formula, symmetry, system, theory, result
cubic Laves phase MgZn2, -, (111) face, r²SCAN, surface energy 0.96 J/m²
orthorhombic SiAs2, Pbam, -, HSE06, calculated band gap 1.48 eV